First-principles data

[DFT (r2SCAN)] Ge3 Ni2 Pd1 Pt1 Si1 (Pm): volume = 14.5 Å³ per atom
[DFT (r2SCAN)] Se2 Sn1 Te2 W1 (P-1): calculated energy gap = 0.00 eV
[SevenNet-0 (machine-learned potential)] ScV₄N₅ (scandium vanadium nitride) (P4/mmm), (101) slab, film 8.5 angstroms in thickness (remark: doubtful: the cells may differ in a second way, such as a distortion that only some of them made, so their differences needn't come from the stated change): surface energy per unit area = -0.42 J m⁻²
[revPBE] Pd, (001) slab, film 5.9 angstroms in thickness: WF = 4.95 eV [experiment: Pd (Fm-3m): work function = 4.99 eV (Richardson value, thermionic emission)]
[MS2] C1 Hf1 N2 Ti2 (P3m1), phosphorus on the nitrogen site (next to 3 Hf and 3 Ti), x_P = 25%: density of electronic states g(E) within roughly 0.4 eV on either side of the Fermi level = 0.317 states/eV per atom
[DFT-PBEsol] AlN (aluminum nitride) (Fm-3m), magnesium on the aluminum site, 1 out of 16: ΔE_sub = 2.16 eV
[PBE+D3(BJ)] S1 Sb2 Se1 Te1 (R3m), atomically thin sheet, 2L: cleavage energy E_cl = 0.42 J m⁻²
[PBE+D3(BJ)] Ga2 Se1 Te1 (P3m1): compression modulus = 29 GPa